DFT results

We ran DFT (r2SCAN) on CaLaPdGa [Amm2] and found that its resistivity–mean free path product along the worst axis is 21.7 ×10⁻¹⁶ Ω m².
When Ag4ZnGa2 [Immm] is calculated with DFT (r2SCAN), the resistivity–mean free path product along the worst axis is 12.3 ×10⁻¹⁶ Ω m².
We ran DFT (r2SCAN) on monoclinic Hf3CuBi [C2/m, monoclinic] and found that its resistivity–mean free path product along the worst axis is 40.8 ×10⁻¹⁶ Ω m².
When tetragonal CeScSi [I4/mmm, tetragonal] is calculated with DFT (r2SCAN), the resistivity–mean free path product along the worst axis is 50.4 ×10⁻¹⁶ Ω m² and the spin polarization of the current is 31 %.